Calculated properties

compound	system	theory	remark	log10 of the Ru(0001)/SiOCH uptake rate ratio at 250 °C	log10 of the Ru(0001)/SiOCH uptake rate ratio at 350 °C
bare Ru(0001) versus methylated amorphous SiO2 (a model of SiOCH), with 2.8 Si-CH3 and 1.4 OH per nm²	initial uptake of bis(ethylcyclopentadienyl)ruthenium after the inhibitor butanal (100 Pa; a full layer wherever it stays), precursor pressure of 10 Pa	transition-state theory on optB88-vdW//r²SCAN+rVV10 (no better than guessing on published processes)	r2SCAN+rVV10 missed its lab check on sticking probabilities; first steps on ideal surfaces, not a film's selectivity; one patch of a glass that a learned potential made; the slab may have a lower form; this approach missed its lab check on selectivity; uptake on Ru(0001) is rough; uptake on SiOCH may be too high	4.8	3.1